| formula | space group | case | method | remark | surface energy [J m-2] |
|---|---|---|---|---|---|
| AlCoGe | Pnma, #62 | (2 1 2)-oriented surface | r2SCAN | - | 1.4 |
| AlFe2Tc | Fm-3m, #225 | (3 3 1)-oriented surface | r2SCAN | - | 2.4 |
| rock-salt LaP | Fm-3m | (100) surface | r2SCAN | - | 0.7 |
| Ca5O12V3 | Pnma, #62 | (1 1 0)-oriented surface | r2SCAN | perhaps lowered by a distortion | 0.8 |
| Fe3Zn5 | Cmmm, #65 | (1 1 0)-oriented surface | r2SCAN | - | 1.6 |
| CoLa3Si2 | Pnma, #62 | (2 0 1)-oriented surface | r2SCAN | - | 0.8 |
| Ca5N6Si2 | C2/m, #12 | (1 1 -3)-oriented surface | r2SCAN | - | 1.2 |
| La2MgO4 | Cmce, #64 | (1 3 1)-oriented surface | r2SCAN | - | 1.1 |
| AuSc2 | Pnma, #62 | (1 0 1)-oriented surface | r2SCAN | - | 1.5 |
| Fe6Ga | C2/m | (11-1) surface | r2SCAN | - | 2.3 |
| Ca2IrIn8 | P4/mmm | (100) surface | r2SCAN | - | 0.8 |
| As2Se5 | Fdd2, #43 | (1 0 0)-oriented surface | r2SCAN | - | 0.2 |
| δ-AlH3O3 | - | (0 1 0)-oriented surface | r2SCAN+rVV10 | - | 1.1 |
| Y3Cu2 | P4/mbm | (110) surface | r2SCAN | - | 1.1 |
| CaNi3Zn2 | P6/mmm, #191 | (10-10)-oriented surface, nonmagnetic calculation | r2SCAN | - | 1.4 |
| Cd4Se3S | Pmn21 | (010) surface | r2SCAN+rVV10 | - | 0.5 |
| Fe7Al12 | P-1 | (011) surface | r2SCAN | - | 1.8 |
| Ga4Ir2Mn | R-3m, #166 | (11-20)-oriented surface | r2SCAN | - | 1.4 |
| BGa3N4 | Cm, #8 | (1 1 -1)-oriented surface | r2SCAN | - | 1.4 |
| CsMgCl3 | P63/mmc | (21-30) surface | r2SCAN+rVV10 | - | 0.3 |
| NaPS4Sr | P2_1/m, #11 | (0 1 2)-oriented surface | r2SCAN+rVV10 | - | 0.3 |
| HfPdAl | Amm2 | (311) surface | r2SCAN | - | 2.0 |
| LiS2Y | R-3m, #166 | (0001)-oriented surface | r2SCAN+rVV10 | may be polar | 1.5 |
| Al22Mg7O40 | Cm, #8 | (0 0 1)-oriented surface | r2SCAN | - | 2.2 |